Compound, Case, Theory, Remark, "E_max(covered) − E_max(clean) along the proposed path, each referenced to the gas [eV]"
formation of 2 O* from surface-bound O₂ on the (211) facet of Ir with CH₂CHCH₂ already adsorbed at an areal density of 1.8 nm⁻², lateral cell area: 1.09 nm², r2SCAN+rVV10//rev-vdW-DF2, the same calculation in rev-vdW-DF2 missed its lab check on clean surfaces' barriers; no saddle was found on the path; the clean surface's value is doubtful, -0.05